Si(100)-(2×1), with one H on each dimer atom, band of the umbrella of CH3 bonded to Al (2 modes per cell) at the reacting site after the step Si-H* + AlMe3 → Si-AlMe2* + CH4, 1.2 nm² cell by rev-vdW-DF2 (remark: not checked against measurements; the product may have lower forms) -> absolute IR intensity A per cell (E-field perpendicular to the surface) 4.7 km/mol
clean β-Si3N4(0001) surface, band of the umbrella of CH3 bonded to N (4 modes per cell) at the reacting site after the step Hf(NEtMe)4 → Hf(NEtMe)3* + NEtMe*, lateral cell size 1.5 nm² by DFT-PBEsol (remark: not checked against measurements; the product may have lower forms) -> absolute IR intensity A per cell (E-field perpendicular to the surface) 6.6 km/mol
amorphous SiO2 after drying (1.4 free OH/nm², with strained, exposed Si), band of the Si-O stretch of OH bonded to Si (mixed with the motion of the slab's own bonds; 2 modes per cell), lateral cell size 1.5 nm² by rev-vdW-DF2 (remark: not checked against measurements; one small patch, and a learned potential made the glass) -> absolute IR intensity A per cell (E-field perpendicular to the surface) 23 km/mol
(-111) facet of monoclinic HfO2 hydroxylated to 2.3 terminal and 2.3 bridging OH sites per nm², band of the Zn-O stretch of O bonded to two Hf and Zn (mixed with the motion of the slab's own bonds; 2 modes per cell) at the reacting site after the step O-H* + ZnEt2 → O-ZnEt* + C2H6, lateral cell size 1.3 nm² by r²SCAN+rVV10 (remark: not checked against measurements; the product may have lower forms; less sure, as it couples to atoms that were held) -> absolute IR intensity A per cell (E-field perpendicular to the surface) 52 km/mol
Ge(100)-(2×1), with one OH and one H on each dimer, and every OH on the same side of the row, band of the C-H stretch of CH2 bonded to C and N (mixed with the symmetric C-H stretch of CH3 bonded to N; the lower in wavenumber of 2 such; one mode per cell) at the reacting site after the step O-H* + Hf(NEtMe)4 → O-Hf(NEtMe)3* + HNEtMe, 1.3 nm² cell by DFT-PBEsol (remark: not checked against measurements; the product may have lower forms) -> absolute IR intensity A per cell (E-field perpendicular to the surface) 6.8 km/mol